Computed values

According to DFT-PBEsol, ordered PbSbO2Br0.5Cl0.5 (Amm2) has a compression modulus of 54 GPa.
At the PET-OMAD-S (machine-learned potential) level, BaLaAuTe3 (P2_1/m) shows a compression modulus of 33 GPa.